Computed values

Hg3SiSe2F6 in P-3m1 by r2SCAN+rVV10 → formation energy -1.99 eV per atom